First-principles data

[DFT (PBEsol)] Ga4NP2Sb (P3m1): average volume per atom = 20 A^3/atom
[DFT (PBEsol)] ScCuGa2 (Cmcm): average volume per atom = 16 A^3/atom